AcGeSbO$_{6}$ (space group P-31c) by r2SCAN → distance to the next valence band 0.00 eV